Computed values

Q: What does SG4 give for brownmillerite Sr2In2O5 in Ima2 (-1.6% uniaxial strain along [100])?
A: The energy relative to the unstrained structure is 1.359 meV atom⁻¹ and the uniaxial stress (+ tensile, − compressive) is -1.617 GPa.